Computed values

Task: estimate the TASK on r²SCAN geometries result for c-Si (Fd-3m) at a substitutional In doping level of 2.3×10²⁰ cm⁻³ (atomic fraction 0.463%) (periodic array of neutral dopants, at the undoped r2SCAN lattice, no spin-orbit coupling) (remark: the same calculation in HSE06 missed its lab check).
Answer: calculated doping-induced change in the separation of the host-like conduction and valence band edges -0.073 eV

Task: estimate the scalar-relativistic r²SCAN result for a neutral H atom interacting with a neutral Zn atom in vacuum (lowest electronic state found, the interaction energy over the bare nuclei's repulsion) (remark: not checked against measurements).
Answer: φ(r = 0.6 Å) 0.0502, φ(r = 0.7 Å) 0.0345, φ(r = 0.8 Å) 0.0231, φ(r = 0.9 Å) 0.0147, φ(r = 1 Å) 0.00837 and φ(r = 1.1 Å) 0.00379